Simulation summary

At the DFT (r2SCAN) level, K replacing Ga in α-gallium(III) oxide (space group No. 167) (remark: this charge state isn't settled) shows a nearest-neighbor K-O distance (charge state +3) of 2.31 Å, a Δr(K) from the lattice site, q = +3 of 1.00 Å, a nearest-neighbor K-O distance (charge state +2) of 2.17 Å, a Δr(K) from the lattice site, q = +2 of 0.58 Å, a nearest-neighbor K-O distance (charge state -1) of 2.20 Å and a Δr(K) from the lattice site, q = -1 of 0.49 Å.
According to DFT (r2SCAN), K on Te's site in α-TeO2 (space group P41212) has a nearest-neighbor K-O distance (charge state +1) of 2.51 Å, a Δr(K) from the lattice site, q = +1 of 0.58 Å, a nearest-neighbor K-O distance (charge state -1) of 2.50 Å, a Δr(K) from the lattice site, q = -1 of 0.64 Å, a nearest-neighbor K-O distance (charge state -3) of 2.53 Å and a Δr(K) from the lattice site, q = -3 of 0.63 Å.
According to hybrid DFT (HSE06), K on Mg's site in MgAl2O4 spinel (space group Fd-3m) has a nearest-neighbor K-O distance (charge state +3) of 2.20 Å, a Δr(K) from the lattice site, q = +3 of 0.01 Å, a nearest-neighbor K-O distance (charge state +2) of 2.30 Å, a Δr(K) from the lattice site, q = +2 of 0.55 Å, a nearest-neighbor K-O distance (charge state +1) of 2.17 Å and a Δr(K) from the lattice site, q = +1 of 0.15 Å.
At the hybrid DFT (HSE06) level, K replacing Nb in ferroelectric lithium niobate (space group No. 161) shows a nearest-neighbor K-O distance (charge state -2) of 2.35 Å, a Δr(K) from the lattice site, q = -2 of 0.41 Å, a nearest-neighbor K-O distance (charge state -4) of 2.31 Å and a Δr(K) from the lattice site, q = -4 of 0.14 Å.
According to hybrid DFT (HSE06), K replacing Hf in ordered Hf0.5Zr0.5O2 (space group No. 4) (alloy with ordered site occupancies) (remark: this charge state isn't settled) has a nearest-neighbor K-O distance (charge state +3) of 2.41 Å and a Δr(K) from the lattice site, q = +3 of 0.63 Å.